Computed values

Ga$_2$O$_3$ in the amorphous state, O atom (bonded to 3 Ga; 3.96 Å from the defect) (the lower in coupling of 2 such) at an O vacancy (charge +2; the missing O was bonded to 3 Ga; nearest metals Ga at 1.7 Å, Ga at 2.0 Å, Ga at 2.0 Å, Ga at 3.0 Å and Ga at 3.5 Å)
functional: r2SCAN meta-GGA
remark: such values missed their lab check; a learned potential made the glass; includes a lasting rearrangement of the glass
C_Q(¹⁷O): 4.17 MHz
electric field gradient asymmetry parameter: 0.53

(101) surface of α-cristobalite SiO$_2$ with 4.9 Q³ silanols/nm², band of the antisymmetric C-H stretch of CH3 bonded to C (2 modes per cell) at the reacting site after the step O-H* + Si(nPr)(OMe)3 → O-Si(nPr)(OMe)2* + MeOH, 1.6 nm² surface cell
functional: rev-vdW-DF2
remark: such values missed their lab check in r2SCAN+rVV10; the product may have lower forms
ω$_{harm}$ (intensity-weighted mean): 3004 cm^-1

freestanding MgO thin film with (100) surfaces and 8 cation layers derived from the Fm-3m rocksalt structure, 2×2 cell, with 1 × (O replaced by 2 Cl) on each face per 35 Å² cell
functional: r2SCAN+rVV10
remark: not checked against measurements
percent change in the distance between cation planes 1 and 2 with respect to the bulk (counting inward from each surface and averaging the two): 9.6 %
percent change in the distance between cation planes 2 and 3 with respect to the bulk (counting inward from each surface and averaging the two): -0.2 %
percent change in the distance between cation planes 3 and 4 with respect to the bulk (counting inward from each surface and averaging the two): 0.2 %
percent change in the distance between cation planes 4 and 5 with respect to the bulk (counting inward from each surface and averaging the two): 0.0 %

amorphous multicomponent oxide with In, Ga and Zn cations in a mole ratio of 3:1:2, In atom (bonded to 4 O at 2.04 to 2.14 Å), sample 5, generated by quenching, no defect introduced
functional: HSE06 on r2SCAN geometries
remark: such values missed their lab check, which had only other elements; a learned potential made the glass; the sign means little, as η is near 1
¹¹⁵In quadrupolar coupling constant C_Q: 307 MHz

*MoOI → *MoI + *O over Mo(321)
functional: harmonic transition-state theory on r2SCAN+rVV10//rev-vdW-DF2
remark: the same calculation in rev-vdW-DF2 missed its lab check on barriers
decadic logarithm of the forward rate coefficient in s⁻¹ at 200 °C: 5.4
decadic logarithm of the forward rate coefficient in s⁻¹ at 300 °C: 6.7
decadic logarithm of the forward rate coefficient in s⁻¹ at 400 °C: 7.6
common logarithm of the rate constant of the back reaction in s⁻¹ per site, at 300 °C and unit coverages: 7.4

vacant O site near the boundary between Al$_2$O$_3$ and GaN(0001), 4.8 Å into the amorphous Al2O3 from interface 1, the Ga face, (0001), of GaN against Al2O3, total charge 0, reaction: the O vacancy + H2 → 2 H on its cations
functional: HSE06 + transition-state theory with a kT/h prefactor
remark: one path at one site in one model; not checked against measurements
log10(k$_f$/s⁻¹) with zero-point energy correction at 125 °C: 0.3
log10(k$_f$/s⁻¹) with zero-point energy correction at 400 °C: 5.7
decadic logarithm of the ZPVE-corrected rate constant of the reverse reaction in s⁻¹ at 125 °C: -13.5
decadic logarithm of the ZPVE-corrected rate constant of the reverse reaction in s⁻¹ at 400 °C: -2.5

bare TiN(100) surface, ordered monolayer of the phosphonic acid C10H6F17O3P (R-PO(OH)2 → RPO3* + H2, R = 1H,1H,2H,2H-perfluorodecyl), 2.8 molecules/nm², 1 per cell
functional: rev-vdW-DF2
remark: not checked against measurements
ΔE$_{rxn}$ per molecule (vs uncoated surface + gas, negative if favourable): -3.75 eV
area-normalised energy of reaction between the uncoated substrate and the vapour (negative when exothermic): -10.5 eV/nm²
substrate workfunction (WF) before SAM deposition: 3.20 eV

Al2Y (space group Fd-3m), Y vacancy
functional: RPBE
remark: the same calculation in r2SCAN missed its lab check on diffusion in compounds
diffusion energy barrier: 0.58 eV
activation enthalpy of diffusion, ΔH$_f$ + ΔH$_m$, at stoichiometry and 300 °C: 2.17 eV

electron-impact fragmentation of MgCl(NCO) gas into the cation Mg(NCO)⁺ and the atomic anion Cl⁻
functional: ωB97M-V//ωB97X-D3(BJ)
remark: not checked against measurements
thermochemical threshold at 0 K: 8.93 eV

gaseous B(PH3), name: (phosphine)boron
functional: binary-encounter-Bethe (BEB) theory on Hartree-Fock orbitals with an ωB97M-V threshold
remark: not checked against measurements; a ground state's spin is unsure
total EI cross section (8 eV): 0.235 Å²
total EI cross section (10 eV): 0.872 Å²
total EI cross section (12 eV): 1.65 Å²
total EI cross section (15 eV): 2.56 Å²
total EI cross section (20 eV): 4.21 Å²
total EI cross section (30 eV): 6.29 Å²

B substituting for Si at the Σ5 (310)[001] symmetric tilt grain boundary in fluorite CoSi2, solute coverage of 1.12 nm⁻²
functional: r2SCAN + Landauer transport
remark: this method missed its lab check on pure metals' clean boundaries; a lower structure may exist; may not be converged
ΔRA relative to the clean boundary: 0.36 fΩ m²
resistance–area product (RA): 2.71 fΩ m²
⟨R⟩, average electron reflection probability: 68.3 %
Landauer conductance per unit cross-sectional area: 0.2520 ×10¹⁵ S/m²

H/Si(001)-(2×1), H-covered everywhere but the reaction site, reaction Si2H6(g) → SiH3* + SiH3* (dissociative adsorption) at the two atoms of one dimer (bare Ge and bare Ge), 2.36 nm² supercell
functional: rev-vdW-DF2//r2SCAN+rVV10
remark: r2SCAN+rVV10 missed its lab check on barriers
ΔE‡ (from the adsorbed state): 0.88 eV
energy of the transition state above the separated reactants: 0.50 eV
activation energy of the reverse reaction: 2.45 eV
overall energy barrier (largest rise from any state to a later one): 0.88 eV